Compound & Space group & System & Theory & Result \\
\hline
Sc$_{2}$TeSe$_{2}$ & #71 & - & HSE06 + spin-orbit coupling & S (undoped, 600 K) 264 uV/K; S (undoped, 900 K) 118 uV/K \\
Ca4P2O & I4/mmm & electrons & HSE06 + spin-orbit coupling & thermoelectric power (TEP) at 900 K with doping of 1e+18 per cubic centimetre -515 uV/K; thermoelectric power (TEP) at 900 K with doping of 1e+19 per cubic centimetre -319 uV/K; thermoelectric power (TEP) at 900 K with doping of 1e+20 per cubic centimetre -144 uV/K \\